Computed values

compound & symmetry & system & method & result \\
\hline
SnAlTa6 & Pm-3, No. 200 & (100) face & DFT (PBEsol) & surface energy 2.32 J/m² \\
orthorhombic AlKO2 & - & - & r2SCAN+rVV10 & bulk modulus 75 GPa \\
Pd6PH3 & Pmma & - & DFT (r2SCAN) & shear modulus 47 GPa; Young's modulus 130 GPa \\
Al2Ni4MnSi & R-3m, No. 166 & (11-20) face & DFT (r2SCAN) & work function 4.75 eV \\
Ti9Sc8ZnN18 & C2/m, No. 12 & (13-2) face & DFT (r2SCAN) & work function 2.47 eV \\
Al2Y6O & Fm-3m, No. 225 & spin-orbit: if heavy & isotropic Eliashberg theory in r2SCAN & superconducting temperature by isotropic Eliashberg theory in r2SCAN, with any correction for spin-orbit coupling 1.8 K \\
Bi2Mn3Sb & P6_3/mmc, No. 194 & - & DFT (r2SCAN) & volume 23.5 Å³ per atom \\
VCuLi2S4 & P-42m, No. 111 & temperature: 300 & Boltzmann equation in PET-MAD, on a structure that the potential relaxed and DFT didn't & mean lattice thermal conductivity at 300 K by the Boltzmann equation in a learned potential 5.46 W/(m K); lattice thermal conductivity in its best direction at 300 K by the Boltzmann equation in a learned potential 9.98 W/(m K); lattice thermal conductivity in its worst direction at 300 K by the Boltzmann equation in a learned potential 3.20 W/(m K); ratio of the best direction's lattice thermal conductivity to the worst's at 300 K by the Boltzmann equation in a learned potential 3.12; mean lattice thermal conductivity with one isotope of each element at 300 K by the Boltzmann equation in a learned potential 5.50 W/(m K); mean width of the phonons, as a share of their frequency, at 300 K by the Boltzmann equation in a learned potential 2.53 % \\